Simulation summary

Sc2RbCl7 (Cmmm) (biaxial ε_∥ = +3%, (001) plane) was studied in vdW-DF3-opt2, where its calculated smallest direct gap equals 2.438 eV.